Ca2Sn (Pnma), Y on Ca's site, site 4c at 0.16 0.25 0.57, in the growth that favours it most; r2SCAN with HSE06 band edges (remark: further charges may be stable); formation energy (EF = Eg/2) 0.17 eV
rock-salt BaSe (Fm-3m), interstitial Li; r2SCAN+rVV10 with HSE06 band edges; donor level (1+/0) above Ev 2.77 eV; donor level (1+/0) below Ec 0.04 eV
hexagonal La2O3 (P-3m1), Si on La's site next to a vacancy of La; DFT-HSE06 (remark: the host may rearrange around Si_La–v_La(-4); Si_La–v_La(-4) may not be converged; Si_La–v_La can rearrange into a lower defect); metastable transition level (3−/4−) above Ev 4.60 eV; metastable transition level (3−/4−) below Ec 0.71 eV
BiMg2MnO6 (No. 146), (2-1-13) face, top layer Bi, then 2 O, from the bulk band edges; DFT-r2SCAN; VBM depth below vacuum 4.15 eV
LaAu2GaSn (No. 129), (100) face, top layer LaAu2GaSn, then LaAu2GaSn; DFT-r2SCAN; E_vac − EF 4.19 eV
4H-SnS2 (P63mc), Fe on Sn's site, in the growth that favours it most; r2SCAN+rVV10 with HSE06 band edges; formation energy (charge +2, Fermi level at VBM) 0.83 eV; formation energy (charge +1, Fermi level at VBM) 0.67 eV; formation energy (charge 0, Fermi level at VBM) 1.16 eV; formation energy (charge -1, Fermi level at VBM) 2.61 eV; formation energy (charge -2, Fermi level at VBM) 5.05 eV
Sr2(CN2)Cl2 (No. 12), Vac_Cl defect; r2SCAN with HSE06 band edges; PL FWHM (300 K, hole capture, initial charge 0) 0.57 eV
Ba2BiSbO6 (R-3), N on O's site; r2SCAN with HSE06 band edges; number of unpaired electrons per defect of charge +1 0.00; number of unpaired electrons per defect of charge 0 1; number of unpaired electrons per defect of charge -1 0.00
CuBSeS (Cc), N on Se's site, in the growth that favours it most; r2SCAN with HSE06 band edges; formation energy (EF = Eg/2) 2.15 eV
Al2O3, Si migration by the vacancy mechanism, corundum, on Al's site, paired with a vacancy of Al, charge -2; RPA+ on HSE06's orbitals (remark: this method missed its lab check); diffusion barrier in the (0 0 1) plane 2.46 eV
TiMn2 (P63/mmc), (10-11) surface, ending in half a plane of Mn over TiMn; DFT-r2SCAN; displacement of surface manganese atoms away from the middle of the slab 0.11 Å
Sb4As2Se3 (C2/m), (101) surface, ending in Sb4As2Se3 over Sb4As2Se3; r2SCAN+rVV10; displacement of surface arsenic atoms away from the middle of the slab -0.17 Å
BaSiN2 (No. 64), N_i defect, optimal growth conditions for forming the defect; r2SCAN with HSE06 band edges; formation energy (EF = Eg/2) 3.36 eV
skutterudite iridium triphosphide, (310) face, top layer P, then 2 P, 2 P (out of 3 P) and 2 Ir and, on the other side, top layer P (out of 3 P), then 2 Ir; DFT-r2SCAN; average surface energy 1.77 J m⁻²; mean tensile surface stress τ (in-plane average) -0.2 N/m
Sr2ZnO3 (No. 62), (100) face, top layer Sr, then O; DFT-r2SCAN; surface energy σ 1.26 J m⁻²
diamond-cubic germanium, carbon interstitial migration, neutral charge state, unpaired electrons: 2; DFT-HSE06; migration barrier in all three dimensions 0.58 eV